With r2SCAN meta-GGA, we obtain for Y3Pt2Ge3 in Cmcm a shear elastic modulus of 63 GPa and an elastic modulus (E) of 158 GPa.

With r²SCAN+rVV10, we obtain for the (110) surface of RhCuZn2Sb2 in I-42d a surface formation energy of 1.13 J/m².